First-principles data

* 4H-silicon carbide, Ti–vacancy complex (Ti_Si–Va_C), 4H polytype, charge -1, spin 1/2, on the hexagonal site of C and the quasi-cubic site of Si, about Cs symmetry, nucleus: C with 4 Si at 1.86 to 1.89 Å, 3.61 Å from the atom with the most spin, mean of 2 alike: DD-PBE0 on HSE06 geometries carbon-13 contact hyperfine coupling 5.85 MHz, b(¹³C) (where A∥ = a + 2b) 1.75 MHz, spin-up minus spin-down electron count in the atom's Voronoi cell 0.014 electrons
* carbon (Fd3̄m), Mg on a lattice site (Mg_C), charge 0, spin 1, about C3v symmetry, nucleus: C with 3 C at 1.49 Å and 1 Mg at 1.83 Å, 3.02 Å from the atom with the most spin: hybrid DFT (HSE06) carbon-13 contact hyperfine coupling -3.38 MHz, b(¹³C) (where A∥ = a + 2b) 0.01 MHz, spin-up minus spin-down electron count in the atom's Voronoi cell -0.001 electrons, s contribution to the site's PAW-sphere spin magnetisation -0.001 electrons, p-orbital spin population in the atom's PAW sphere -0.001 electrons
* diamond cubic Si (Fd-3m), C on Si's site next to N on Si's site, charge 0, spin 1/2, about C3v symmetry, nucleus: C with 3 Si at 1.90 Å, part of the defect and with the most spin: hybrid DFT (HSE06) (remark: sensitive to the k-mesh; rough, as it's sensitive to the k-mesh) carbon-13 contact hyperfine coupling 69.3 MHz, b(¹³C) (where A∥ = a + 2b) 49.1 MHz